r2SCAN+rVV10 predicts that the ligand transfer F* + SOCl2 → Cl* + SOFCl, which hands Cl to a top In atom (originally bonded to 3 O and 3 F) on In2O3(111) (bixbyite, Ia-3, fluorinated surface, 3.4 F/nm²) (lateral cell area of 1.78 nm²) (remark: the product has a lower form) has a length of the new Cl-In bond in the product of 2.38 Å.
ωB97M-V/C-PCM//B3LYP-D4 gives Si–H oxidation in Si(SiH3)(SnH3)(OH)–H (SiGeSn model cluster) by HO2⁻(aq) (stepwise oxidation mechanism, 3 additional explicit waters, etchant concentration 1 mol/L) (remark: this method missed its lab check; probably too high, as this functional overestimates saddles with a long O-O bond) a Gibbs energy barrier at 25 °C (largest rise from the reactants or any minimum reached first) of 76.9 kJ/mol and a log10 of the Eyring rate per bond in s⁻¹ (25 °C, 1 mol/L of etchant) of -0.7.
r2SCAN-D4//ωB97X-D3(BJ) predicts that the gas-phase reaction Mo(MeCp)(CO)(NO) + SiH3OH → MoH(OSiH3)(MeCp)(CO)(NO) (second reactant: a molecular model of a lone silanol, in its smallest model; surface modeled: silica) (remark: not checked against measurements) has an activation enthalpy at 298 K (from separated reactants, singlet path) of -44.6 kJ/mol.
HISS + transition-state theory with a kT/h prefactor gives vacant O site near the boundary between non-crystalline HfO2 and non-crystalline In2O3 (6.5 Å into the amorphous In2O3 from interface 1, total charge 0, reaction: the O vacancy + H2 → 2 H on its cations) (remark: one path at one site in one model; an end point may not be fully relaxed; more than one step, with one saddle converged; the path dips below its end; not checked against measurements) a log10 of the zero-point-corrected reverse rate per second (at 125 °C) of 2.1 and a log10 of the zero-point-corrected reverse rate per second (at 400 °C) of 6.8.
PBEsol gives N in an interstitial site at the Si-terminated CoSi2(111)–Ti(0001) coincidence boundary (1 solute per 0.86 nm², 7:12 surface unit cell match, twist angle 10.9°, Ti strain -2.2% and -2.2%) (remark: the same calculation in r2SCAN missed its lab check; an idealized interface, with no sites tried inside the Ti; the partner has distorted; the fracture surfaces are metastable; the interface was relaxed in a higher electronic state; the conductor would break within itself first) a Rice-Wang change in the work of separation per solute atom (negative if embrittling) (solute on the Ti fracture surface) of 0.31 eV.
rev-vdW-DF2 gives CH3C(CH2)NH adsorbed on Cu(111) a shortest bond from adsorbate C to surface Cu of 2.08 Å, a shortest bond from adsorbate N to surface Cu of 1.99 Å, a longest C-C bond length within the adsorbate of 1.50 Å and a C-N bond length within the adsorbate of 1.33 Å.
r2SCAN ΔSCF on r2SCAN+rVV10 geometries gives a C atom (bonded to 3 H and Si; one of 3 alike) of intact adsorbed trimethyl(pyrrolidino)silane on clean TiN(100) slab (adsorbed at a surface density of 0.86 × 10¹⁴ per cm²) (remark: not checked against measurements) an initial-state part of the C 1s shift (relative to C bonded to 3 H and Si in gaseous SiMe3(NC4H8), after adding the adsorbate-free surface's work function) of 0.88 eV.
ωB97M-V//r2SCAN+rVV10 with a CCSD(T) cluster correction gives the reaction GeH4(g) + Cl* → H* + GeH3Cl(g) (exchange with a surface group; the two bonds swap partners) at a surface Si atom on Cl-passivated Si(001)-(2×1) with one C atom immediately below the reaction site (2.36 nm² slab cell) (remark: not checked against measurements) an activation barrier (from the adsorbed state) of 1.71 eV, a transition-state energy (relative to the separated reactants) of 1.55 eV, a reverse barrier (from the adsorbed products) of 1.59 eV and an overall barrier (largest rise from any state to a later one, desorption included) of 1.71 eV.
r2SCAN predicts that a freestanding 1.13 nm thick membrane with (11-20) surface orientation, made of MoP (space group P-6m2) (number of atomic layers N = 7) (remark: magnetic here, unlike the bulk, perhaps spuriously; functionals differ widely on its moments) has a largest atomic magnetic moment of 1.39 μB, a lowest atomic magnetic moment (negative if opposed to the largest) of -0.03 μB and a net sum of the atomic magnetic moments (per 14-atom cell) of 3.01 μB.
r2SCAN + Landauer transport gives a melt-quenched Ti2ON interlayer about 10 Å thick between bcc W(110) electrodes (best of 3 small samples by total energy, bottom/middle/top order, close-packed rows ∥ close-packed rows) (remark: this method missed its lab check on sharp joins of pure metals; a learned potential made the glass; the film has reacted with the leads) a specific resistance of 6.31 fΩ m², a mean electron reflection probability of 83.5 % and a Landauer conductance per area of 0.1324 ×10¹⁵ S/m².
r2SCAN predicts that RuSi (space group Pm-3m) (tensile loading in the [100] direction, uniaxial stress state) (remark: past the first instability in r2SCAN) has a shortest Ru-Ru distance (among the unstrained crystal's neighbours, at the highest stress) of 2.84 Å, a longest Ru-Ru distance (among the unstrained crystal's neighbours, at the highest stress) of 3.23 Å, a shortest Si-Si distance (among the unstrained crystal's neighbours, at the highest stress) of 2.84 Å, a longest Si-Si distance (among the unstrained crystal's neighbours, at the highest stress) of 3.23 Å, a shortest Ru-Si distance (among the unstrained crystal's neighbours, at the highest stress) of 2.57 Å and a longest Ru-Si distance (among the unstrained crystal's neighbours, at the highest stress) of 2.57 Å.
r2SCAN+rVV10 gives the reaction BCl3 → BCl2* + Cl* (dissociative adsorption) on bare Si(100), with buckled dimers (p(2×2)) (1.18 nm² cell) (remark: its k-points omit Γ, so the gap may be too wide) a highest occupied level of the slab (before the step, relative to vacuum) of -5.35 eV and a lowest unoccupied level of the slab (before the step, relative to vacuum) of -4.91 eV.
harmonic transition-state theory on rev-vdW-DF2 gives the decomposition of chemisorbed or physisorbed CH3N(CH3)CH2C(CH3)O to surface-bound CH3CCH2N(CH3)CH3 and O on Al/Ni-terminated NiAl(110) (remark: this method missed its lab check on barriers) a log10 of the forward rate constant in s⁻¹ (200 °C) of 7.6, a log10 of the forward rate constant in s⁻¹ (300 °C) of 8.6, a log10 of the forward rate constant in s⁻¹ (400 °C) of 9.4, a log10 of the backward rate constant in s⁻¹ (300 °C, per site at unit coverages) of 6.4 and a log10 of the reaction probability per collision from the gas (300 °C) of 0.0.
PBEsol gives La-doped wurtzite AlN with La on 16.7% of cation sites ((0001) film, biaxial strain ε = +3%, one quasi-random cation arrangement in an Al40La8N48 cell) (remark: not checked against measurements) a lattice constant a of 3.348 Å and a lattice constant c of 5.069 Å.
r2SCAN ΔSCF on r2SCAN+rVV10 geometries predicts that a surface Mo atom (bonded to H, O and 10 Mo, and to O of the adsorbate; 1.1 Å below the adsorbate-free surface's top heavy atom) beside the adsorbed product of the step MeOH → OMe* + H* (MeOH dissociates at a bond to H) on Mo(110), with half a layer of O in threefold hollows (2×1) (coverage 0.89 per nm²) (remark: the product may have lower forms) has a core-level Mo 3d5/2 binding energy (from the Fermi level, calibrated to one measured line) of 228.23 eV, a core-level Mo 3d5/2 binding-energy shift (relative to the substrate's own line) of 0.33 eV, an initial-state part of the Mo 3d5/2 shift (relative to the substrate's own line) of 0.45 eV and a final-state (screening) part of the Mo 3d5/2 shift (relative to the substrate's own line) of -0.12 eV.
r2SCAN predicts that substitutional Cl on Ni sites at the (110) twin boundary of MnP-type NiSi (solute at its minimum-energy site, area per solute 0.68 nm²) has a shortest Cl-Si distance from the solute of 2.13 Å, a shortest Cl-Ni distance from the solute of 2.29 Å, a Bader charge of the Cl solute of -0.88 e and a Voronoi volume of the Cl solute of 15.2 Å³.
r2SCAN predicts that Si on As's site next to Si on Ga's site in zinc-blende GaAs (space group F-43m) (charge 0, C3v symmetry) has a bond length Si-Si (at the defect, 64-site cell, one k-point) of 2.348 Å and a net spin moment of 0 μB.
harmonic transition-state theory on RPBE//rev-vdW-DF2 predicts that the reaction Ru(cod)(CO)3* + O* → Ru(cod)(CO)2* + CO2* on Ru(0001) (cod: 1,5-cyclooctadiene) (remark: only an estimate, as no saddle converged) has a log10 of the backward rate constant in s⁻¹ (300 °C, per site at unit coverages) of 4.2.
B2GP-PLYP-D3(BJ)//ωB97X-D3(BJ) predicts that the gas-phase dissociative ionization e⁻ + Ga(Me-amd) → Ga⁺ + Me-amd + 2 e⁻ (Me-amd: N,N'-dimethylacetamidinato) (remark: not checked against measurements) has a thermochemical threshold energy at 0 K of 9.77 eV.
ωB97M-V//r2SCAN+rVV10 predicts that WCl6 on hydroxylated anatase TiO2(001) with 4.7 terminal OH per nm² (non-dissociative adsorption, θ = 0.78 nm⁻²) (remark: not checked against measurements; the real surface's reconstruction is left out) has an adsorption energy (negative if bound) of -0.61 eV.
LAK on r2SCAN geometries predicts that a Zn atom (bonded to 4 O; 3.02 Å from the defect) at interstitial H (charge -1; as H on metal; nearest metals Zn at 1.7 Å, Zn at 2.0 Å, Zn at 2.2 Å, Zn at 3.0 Å and Ga at 3.2 Å) in amorphous gallium-zinc oxide (1:5 Ga:Zn) (remark: such values missed their lab check; a learned potential made the glass; usually not the lowest form at this charge) has a quadrupole coupling C_Q of ⁶⁷Zn of 23.1 MHz.
transition-state theory on ωB97M-V//r2SCAN+rVV10 gives the reaction OH* + PhSH → SPh* + H2O (PhSH = benzenethiol) on amorphous HfO2 surface bearing 6.7 OH groups per nm² (in-plane cell area 1.19 nm², pressure of the gas 10 Pa) (remark: r2SCAN+rVV10 missed its lab check on sticking probabilities; an approximate top, which may be no true saddle; one patch of a glass that a learned potential made; with estimated vibrations) a log10 of the rate constant of the reaction from the adsorbed state in s⁻¹ (250 °C) of 10.8.
HSE06 predicts that missing O atom with 2 F atoms added, near the boundary of amorphous HfO2 on amorphous InGa3Zn2O8 (a-HfO2 side of interface 2, d = 0.1 Å) (remark: one site in one model; the defect moves or rebonds away from this site; a lower structure may be missing; not checked against measurements) has a binding energy (positive if bound) relative to 2 separate atoms of interstitial F 4.0 Å into the amorphous HfO2 (Fermi level at mid-gap of amorphous InGa3Zn2O8) of 0.31 eV and a binding energy (positive if bound) relative to 2 separate atoms of interstitial F 4.0 Å into the amorphous HfO2 (Fermi level at the CBM of amorphous InGa3Zn2O8) of 0.31 eV.
r2SCAN predicts that a Gd-on-Cu substitution (Gd_Cu) in cuprite Cu2O has a distance from the Gd atom to its nearest neighbour, O (charge +2) of 2.17 Å and a displacement of the Gd atom from the lattice site (charge +2) of 1.06 Å.